Na2NpPuCl8 (P2/m) / r²SCAN+rVV10 / hole effective mass along [101] 3.7 m₀
double perovskite barium neodymium niobate / r2SCAN / hole effective mass at 24 degrees from the crystallographic c direction 2.8 m₀ / hole effective mass at 24° from the normal to the bc plane 3.4 m₀ / mh* along b 5.0 m₀
CuScSe2 (P3m1) / r2SCAN / mh* (ab plane) 0.60 m₀ / c-axis hole effective mass 0.66 m₀
Sr2CoPdO5 (Cmc21) / r²SCAN+U / c-axis hole effective mass 5.6 m₀ / mh* along b 14 m₀ / a-axis hole effective mass 21 m₀
scandium(III) sulfide (C2/m) / r2SCAN / hole effective mass perpendicular to the ab plane 0.51 m₀ / a-axis hole effective mass 0.93 m₀ / mh* along b 1.0 m₀
LiCeCuS3 (P21/m) / r2SCAN / mh* along b 1.7 m₀ / hole effective mass at 16° from the normal to the bc plane 1.8 m₀ / hole effective mass at 16 degrees from the crystallographic c direction 2.3 m₀
La2I5 (P21/m) / r²SCAN+rVV10 / mh* along b 3.3 m₀ / hole effective mass at 2 degrees from the crystallographic c direction 36 m₀
KGd(BH4)4 (P21/c) / r2SCAN / mh* along b 1.2 m₀ / c-axis hole effective mass 1.4 m₀ / effective mass of holes normal to the (100) plane 9.3 m₀
Ba3Sn2As4 (C2/c) / r²SCAN+rVV10 / hole effective mass at 13° from [10−1] 0.90 m₀ / hole effective mass at 4° from [101] 0.98 m₀ / mh* along b 2.0 m₀
La2IBr5 (Pm) / r²SCAN+rVV10 / hole effective mass at 2° from [101] 1.0 m₀ / mh* along b 1.4 m₀ / hole effective mass along [10−1] 7.8 m₀
GdCrBr6 (C2) / r²SCAN+U+rVV10 / hole effective mass at 5° from [101] 1.1 m₀ / mh* along b 5.2 m₀ / hole effective mass at 3° from [10−1] 10 m₀
Bi3BS6 (Cmc21) / r2SCAN / c-axis hole effective mass 0.53 m₀ / a-axis hole effective mass 2.0 m₀ / mh* along b 3.7 m₀
K2MnSnI6 (R-3) / r²SCAN+U+rVV10 / mh* (ab plane) 2.3 m₀ / c-axis hole effective mass 1.8 m₀
MgCO3·3H2O (P21/c) / r²SCAN+rVV10 / mh* along b 7.1 m₀
C11H14ClN3O2S (P-1) / r²SCAN+rVV10 / m* of holes at 4° from the a-axis 1.9 m₀ / effective mass of holes at 12° to the ac-plane normal 7.7 m₀
MnGa2PuO8 (Cmmm) / r2SCAN / c-axis hole effective mass 1.1 m₀ / mh* along b 1.9 m₀ / a-axis hole effective mass 7.8 m₀